First-principles data

| crystal | space group | method | volume [Å3/atom] |
|---|---|---|---|
| germanium monoxide | No. 29 | r²SCAN+rVV10 | 15.8 |